DFT results

Ir1 Se4 Te1 (C2/m, no. 12) by r²SCAN+rVV10 => shear modulus 25.5 GPa, Young's modulus 64.4 GPa, Poisson ratio 0.26, density 7.65 g/cm³, hydrostatic bulk modulus 33.3 GPa, universal anisotropy index 3.9
Cd1 Hg1 S1 Te1 (R3m, no. 160) by r²SCAN+rVV10 => shear modulus 13.3 GPa, Young's modulus 36.7 GPa, Poisson ratio 0.38, density 6.60 g/cm³, hydrostatic bulk modulus 50.0 GPa, universal anisotropy index 1.7
Ag1 Au2 Ca4 Pt1 (R-3m, no. 166) by r2SCAN => shear modulus 22.1 GPa, Young's modulus 58.5 GPa, Poisson ratio 0.32, density 7.71 g/cm³, hydrostatic bulk modulus 54.7 GPa, universal anisotropy index 0.12
Ir2 Ti1 V1 (Cmcm, no. 63) by r2SCAN => shear modulus 115 GPa, Young's modulus 300 GPa, Poisson ratio 0.30, density 14 g/cm³, hydrostatic bulk modulus 253 GPa, universal anisotropy index 0.25
Pd1 Si64 (R-3m, no. 166) by r2SCAN => shear modulus 67.0 GPa, Young's modulus 163 GPa, Poisson ratio 0.22, density 2.42 g/cm³, hydrostatic bulk modulus 96.9 GPa, universal anisotropy index 0.21
AgRhF5 (C2/c) by r2SCAN => shear modulus 12.3 GPa, Young's modulus 33.0 GPa, Poisson ratio 0.34, density 5.20 g/cm³, hydrostatic bulk modulus 31.5 GPa, universal anisotropy index 8.7
B2 F1 O4 Sb1 (P32, no. 145) by r2SCAN => shear modulus 54.3 GPa, Young's modulus 132 GPa, Poisson ratio 0.22, density 4.45 g/cm³, hydrostatic bulk modulus 76.5 GPa, universal anisotropy index 0.37
perovskite-type TbRh3B by r2SCAN => shear modulus 92.7 GPa, Young's modulus 240 GPa, Poisson ratio 0.30, density 10.9 g/cm³, hydrostatic bulk modulus 195 GPa, universal anisotropy index 0.32
Ga6 Hf1 Nb1 (P4/mmm, no. 123) by r2SCAN => shear modulus 94.6 GPa, Young's modulus 227 GPa, Poisson ratio 0.20, density 8.84 g/cm³, hydrostatic bulk modulus 125 GPa, universal anisotropy index 0.22
Cl4 Li1 Tl1 (C2/m, no. 12) by r²SCAN+rVV10 => shear modulus 10.0 GPa, Young's modulus 25.4 GPa, Poisson ratio 0.27, density 4.11 g/cm³, hydrostatic bulk modulus 17.4 GPa, universal anisotropy index 1.3
monoclinic Sr2ZnWO6 by r2SCAN => shear modulus 60.9 GPa, Young's modulus 161 GPa, Poisson ratio 0.32, density 6.92 g/cm³, hydrostatic bulk modulus 150 GPa, universal anisotropy index 0.49
Hf2 Pd1 Ru1 (P4/mmm, no. 123) by r2SCAN => shear modulus 60.6 GPa, Young's modulus 164 GPa, Poisson ratio 0.35, density 13.4 g/cm³, hydrostatic bulk modulus 182 GPa, universal anisotropy index 0.14